DFT results

YPdCuGe2 (I-4m2, tetragonal) by r2SCAN => elastic constant (C11) 179 GPa, elastic constant (C12) 64.0 GPa, elastic constant (C13) 99.4 GPa, elastic constant (C33) 186 GPa, elastic constant (C44) 56.0 GPa, elastic constant (C66) 42.6 GPa
La8ZnGa2 (C2/m, monoclinic) by r2SCAN => elastic constant (C11) 51.4 GPa, elastic constant (C12) 16.8 GPa, elastic constant (C13) 28.3 GPa, elastic constant (C22) 56.4 GPa, elastic constant (C23) 36.7 GPa, elastic constant (C33) 47.8 GPa
Sr7Sn3N2 (Cmmm) by r2SCAN => elastic constant (C44) 29.9 GPa, elastic constant (C55) 34.0 GPa, elastic constant (C66) 31.6 GPa
CaPd4GaSn2 (R-3m, rhombohedral) by r2SCAN => elastic constant (C11) 163 GPa, elastic constant (C12) 105 GPa, elastic constant (C13) 55.5 GPa, elastic constant (C33) 60.5 GPa, elastic constant (C44) 23.4 GPa, elastic constant (C14) -0.1 GPa
ordered AgGaTe0.5S1.5 (C2, monoclinic) by r2SCAN => elastic constant (C44) 22.8 GPa, elastic constant (C55) 17.1 GPa, elastic constant (C66) 25.5 GPa, elastic constant (C15) -9.8 GPa, elastic constant (C25) 0.4 GPa, elastic constant (C35) 4.7 GPa
Sc2NbZn (P4/mmm) by r2SCAN => elastic constant (C11) 145 GPa, elastic constant (C12) 48.7 GPa, elastic constant (C13) 76.3 GPa, elastic constant (C33) 126 GPa, elastic constant (C44) 70.4 GPa, elastic constant (C66) 37.5 GPa
AgBi2S3Cl (P2_1/m, monoclinic) by r2SCAN => elastic constant (C11) 63.9 GPa, elastic constant (C12) 35.1 GPa, elastic constant (C13) 45.8 GPa, elastic constant (C22) 85.1 GPa, elastic constant (C23) 43.2 GPa, elastic constant (C33) 74.0 GPa
NbNi3Zn2 (P4/mmm) by r2SCAN => elastic constant (C11) 258 GPa, elastic constant (C12) 130 GPa, elastic constant (C13) 161 GPa, elastic constant (C33) 219 GPa, elastic constant (C44) 124 GPa, elastic constant (C66) 73.2 GPa
Y3AsP2 (I4/mmm, tetragonal) by r2SCAN => elastic constant (C11) 165 GPa, elastic constant (C12) 65.7 GPa, elastic constant (C13) 29.9 GPa, elastic constant (C33) 202 GPa, elastic constant (C44) 49.5 GPa, elastic constant (C66) 85.8 GPa
Sc2ZrCo (Cmcm) by r2SCAN => elastic constant (C11) 134 GPa, elastic constant (C12) 62.5 GPa, elastic constant (C13) 51.2 GPa, elastic constant (C22) 135 GPa, elastic constant (C23) 48.3 GPa, elastic constant (C33) 117 GPa
Mn4InC2As (P-6m2, hexagonal) by r2SCAN => elastic constant (C11) 258 GPa, elastic constant (C12) 82.8 GPa, elastic constant (C13) 81.4 GPa, elastic constant (C33) 254 GPa, elastic constant (C44) 86.1 GPa
C4H7N5O (P-1, triclinic) by r2SCAN+rVV10 => elastic constant (C11) 34.5 GPa, elastic constant (C12) 18.9 GPa, elastic constant (C13) 19.7 GPa, elastic constant (C22) 40.2 GPa, elastic constant (C23) 12.3 GPa, elastic constant (C33) 33.1 GPa